Within HSE06 hybrid DFT, the B–vacancy complex (B_{C}–Vac_{C}) in cubic diamond (C) (total spin moment of 1 μB in the -2 charge state and 0 μB in the -3 charge state) (remark: the pair isn't bound at some charges; an unsure charge correction; such values missed their lab check) is found to have a relaxation energy (charge -2, from the geometry of charge -3) of 0.20 eV, a Huang Rhys factor (charge -2, from the geometry of charge -3) of 3.3, an effective phonon energy (charge -2, along the -2/-3 configuration coordinate) of 61 meV, a relaxation energy (charge -3, from the geometry of charge -2) of 0.18 eV, a Huang Rhys factor (charge -3, from the geometry of charge -2) of 3.2 and an effective phonon energy (charge -3, along the -2/-3 configuration coordinate) of 58 meV.

Ge on Si's site next to interstitial Na in alpha-quartz SiO2 in P3221 (net spin 1 μB at charge 0 and 0 μB at charge -1, in a metastable form at charge -1) was studied in r2SCAN meta-GGA (remark: one charge is never the lowest (negative U); such values missed their lab check), where its relaxation energy (charge 0, from the geometry of charge -1) equals 1.70 eV, its Huang Rhys factor (charge 0, from the geometry of charge -1) equals 40, its effective phonon energy (charge 0, along the 0/-1 configuration coordinate) equals 36 meV, its relaxation energy (charge -1, from the geometry of charge 0) equals 1.71 eV, its Huang Rhys factor (charge -1, from the geometry of charge 0) equals 44 and its effective phonon energy (charge -1, along the 0/-1 configuration coordinate) equals 34 meV.

Within r2SCAN meta-GGA, the B–Pt complex (B_{Si}–Pt_{Si}) in diamond cubic Si in Fd-3m (total spin moment of 0 μB in the +1 charge state and 1 μB in the 0 charge state) (remark: such values missed their lab check) is found to have a relaxation energy (charge +1, from the geometry of charge 0) of 0.06 eV, a Huang Rhys factor (charge +1, from the geometry of charge 0) of 3.2, an effective phonon energy (charge +1, along the +1/0 configuration coordinate) of 18 meV, a relaxation energy (charge 0, from the geometry of charge +1) of 0.07 eV, a Huang Rhys factor (charge 0, from the geometry of charge +1) of 3.3 and an effective phonon energy (charge 0, along the +1/0 configuration coordinate) of 20 meV.

The Sc–vacancy complex (Sc_{Hf}–Vac_{O}) in m-HfO2 (at the O site with 4 Hf neighbors (average distance 2.20 Å), spin moment 1 μB in the 0 charge state and 0 μB in the -1 charge state, with the 0 charge state in a metastable structure) was studied in HISS (remark: such values missed their lab check), where its relaxation energy (charge 0, from the geometry of charge -1) equals 1.05 eV, its Huang Rhys factor (charge 0, from the geometry of charge -1) equals 31, its effective phonon energy (charge 0, along the 0/-1 configuration coordinate) equals 28 meV, its relaxation energy (charge -1, from the geometry of charge 0) equals 1.04 eV, its Huang Rhys factor (charge -1, from the geometry of charge 0) equals 30 and its effective phonon energy (charge -1, along the 0/-1 configuration coordinate) equals 29 meV.

Within r2SCAN meta-GGA, the Sc–Sc complex (Sc_{Si}–Sc_{Si}) in 4H-SiC in P63mc (both on k sites of Si, spin moment 1 μB in charge state -1 and 0 μB in charge state -2) (remark: the pair isn't bound at some charges; such values missed their lab check) is found to have a relaxation energy (charge -1, from the geometry of charge -2) of 0.15 eV, a Huang Rhys factor (charge -1, from the geometry of charge -2) of 2.0, an effective phonon energy (charge -1, along the -1/-2 configuration coordinate) of 43 meV, a relaxation energy (charge -2, from the geometry of charge -1) of 0.29 eV, a Huang Rhys factor (charge -2, from the geometry of charge -1) of 4.4 and an effective phonon energy (charge -2, along the -1/-2 configuration coordinate) of 55 meV.

Os replacing Ti (Os_{Ti}) in tetragonal SrTiO3 (total spin moment of 0 μB in the +4 charge state and 1 μB in the +3 charge state) was studied in HSE06 hybrid DFT (remark: depends on the cell's size; may include a distortion of the host itself; such values missed their lab check), where its relaxation energy (charge +4, from the geometry of charge +3) equals 0.76 eV, its Huang Rhys factor (charge +4, from the geometry of charge +3) equals 15, its effective phonon energy (charge +4, along the +4/+3 configuration coordinate) equals 39 meV and its effective phonon energy (charge +3, along the +4/+3 configuration coordinate) equals 39 meV.

The C–vacancy complex (C_{N}–Vac_{N}) in beta-Si3N4 (3-fold Si-coordinated N site (mean distance 1.73 Å) and 3-fold Si-coordinated N site (mean distance 1.74 Å), total magnetic moment 0 μB for q = +2 and 1 μB for q = +1, metastable configuration for q = +1) was studied in HSE06 hybrid DFT (remark: one charge is never the lowest (negative U); such values missed their lab check), where its relaxation energy (charge +2, from the geometry of charge +1) equals 1.66 eV, its Huang Rhys factor (charge +2, from the geometry of charge +1) equals 54, its effective phonon energy (charge +2, along the +2/+1 configuration coordinate) equals 28 meV, its relaxation energy (charge +1, from the geometry of charge +2) equals 2.10 eV, its Huang Rhys factor (charge +1, from the geometry of charge +2) equals 59 and its effective phonon energy (charge +1, along the +2/+1 configuration coordinate) equals 33 meV.

Within HSE06 hybrid DFT, Ta replacing Hf (Ta_{Hf}) in ordered Hf0.5Zr0.5O2 in Pc (total spin moment of 2 μB in the -1 charge state and 1 μB in the -2 charge state) (remark: one charge is never the lowest (negative U); from an extrapolated curve; such values missed their lab check) is found to have a relaxation energy (charge -2, from the geometry of charge -1) of 1.67 eV and a Huang Rhys factor (charge -2, from the geometry of charge -1) of 66.

Ni on La's site in hexagonal La2O3 in P-3m1 (net spin 3 μB at charge 0 and 2 μB at charge -1) was studied in HISS (remark: such values missed their lab check), where its relaxation energy (charge 0, from the geometry of charge -1) equals 1.45 eV, its Huang Rhys factor (charge 0, from the geometry of charge -1) equals 30, its effective phonon energy (charge 0, along the 0/-1 configuration coordinate) equals 45 meV, its relaxation energy (charge -1, from the geometry of charge 0) equals 1.48 eV, its Huang Rhys factor (charge -1, from the geometry of charge 0) equals 34 and its effective phonon energy (charge -1, along the 0/-1 configuration coordinate) equals 40 meV.

Within DD-r2SCAN, C replacing N (C_{N}) in sinoite (Si2N2O) (total spin moment of 1 μB in the 0 charge state and 0 μB in the -1 charge state) (remark: such values missed their lab check) is found to have a relaxation energy (charge 0, from the geometry of charge -1) of 1.01 eV, a Huang Rhys factor (charge 0, from the geometry of charge -1) of 13, an effective phonon energy (charge 0, along the 0/-1 configuration coordinate) of 68 meV, a relaxation energy (charge -1, from the geometry of charge 0) of 1.02 eV, a Huang Rhys factor (charge -1, from the geometry of charge 0) of 13 and an effective phonon energy (charge -1, along the 0/-1 configuration coordinate) of 71 meV.

N on O's site next to a vacancy of Ga in beta-Ga2O3 in C2/m (on the Ga site with 4 O neighbours at a mean 1.84 Å and the O site with 3 Ga neighbours at a mean 1.87 Å, net spin 0 μB at charge -2 and 1 μB at charge -3) was studied in DD-r2SCAN (remark: one charge is never the lowest (negative U); a lower electronic state was found; the pair isn't bound at some charges; from an extrapolated curve; such values missed their lab check), where its relaxation energy (charge -3, from the geometry of charge -2) equals 4.64 eV.

Within DD-r2SCAN, the F–Li complex (F_{O}–Li_{Zn}) in monoclinic InGaZnO4 in P2/m (ordered cation arrangement, O site bonded to 3 In and 1 Zn at 2.12 Å on average, net magnetization 2 μB (q = +2), 1 μB (q = +1)) (remark: from an extrapolated curve; such values missed their lab check) is found to have a relaxation energy (charge +2, from the geometry of charge +1) of 1.05 eV and a Huang Rhys factor (charge +2, from the geometry of charge +1) of 30.

As replacing Al (As_{Al}) in α-Al2O3 in R-3c (net spin moment: 1 μB for charge -3, 0 μB for charge -4, metastable defect configuration for charge -4) was studied in DD-r2SCAN (remark: one charge is never the lowest (negative U); an unsure charge correction; such values missed their lab check), where its relaxation energy (charge -3, from the geometry of charge -4) equals 1.86 eV, its Huang Rhys factor (charge -3, from the geometry of charge -4) equals 45, its effective phonon energy (charge -3, along the -3/-4 configuration coordinate) equals 36 meV, its relaxation energy (charge -4, from the geometry of charge -3) equals 1.97 eV, its Huang Rhys factor (charge -4, from the geometry of charge -3) equals 43 and its effective phonon energy (charge -4, along the -3/-4 configuration coordinate) equals 40 meV.

Within r2SCAN meta-GGA, the Zn–vacancy complex (Zn_{Ga}–Vac_{As}) in zinc blende GaAs in F-43m (total spin moment of 1 μB in the -1 charge state and 0 μB in the -2 charge state) (remark: one charge is never the lowest (negative U); such values missed their lab check) is found to have a relaxation energy (charge -1, from the geometry of charge -2) of 0.34 eV and a relaxation energy (charge -2, from the geometry of charge -1) of 0.46 eV.